When Re3OsN (Pmma, #51) is calculated with r²SCAN, the net magnetization is 0.00 μB/atom.
We ran r²SCAN+U on MnV4O5 (P63/mmc, #194) and found that its net magnetization is 0.00 μB/atom.
When Ca2AsI (R-3m, #166) is calculated with HSE06, the net magnetization is 0.00 μB/atom.
We ran r²SCAN+rVV10 on NbPd3Te3 (Amm2, #38) and found that its net magnetization is 0.00 μB/atom.
We ran r²SCAN+rVV10 on CaY2S4 (P2/m, #10) and found that its net magnetization is 0.00 μB/atom.
We ran r²SCAN on Mo4B (Cmcm, #63) and found that its net magnetization is 0.00 μB/atom.
When Hf2I3Br3 (P-62m, #189) is calculated with r²SCAN, the net magnetization is 0.00 μB/atom.
When Cu8In6RhSnO16 (P-1, #2) is calculated with r²SCAN (remark: the magnetic order is undecided), the net magnetization is 0.00 μB/atom.